DFT-r2SCAN run on GaO3Sb (R3m) finished: ε_inf = 4.68